Simulation summary

1. Cd2Zn3Se5 (Cm), Fe substituting for Zn (site 1 of 2), 1 in 9: hybrid DFT (HSE06) computed largest E$_g$ near the Fermi energy 1.872 eV, computed gap between the highest occupied and lowest unoccupied levels 1.872 eV, net spin magnetisation per cell 4 μ_B, maximum site-projected spin moment 3.559 μ_B
2. Pb$_7$S$_3$Se$_4$ (Cm, #8): vdW-DF2 computed largest E$_g$ near the Fermi energy 0.459 eV, computed gap between the highest occupied and lowest unoccupied levels 0.459 eV
3. Ca2SnO4 (Pbam), As substituting for O (4-fold site), 1 in 16: hybrid DFT (HSE06) computed largest E$_g$ near the Fermi energy 1.197 eV, computed gap between the highest occupied and lowest unoccupied levels 1.197 eV, net spin magnetisation per cell 1 μ_B, maximum site-projected spin moment 0.492 μ_B; vs experiment: undoped Ca2SnO4 (Pbam): band gap 5.05 eV
4. ordered Sc$_{0.125}$In$_{0.375}$Ga$_{0.5}$N (Pm, #6): WC computed largest E$_g$ near the Fermi energy 0.768 eV, computed gap between the highest occupied and lowest unoccupied levels 0.768 eV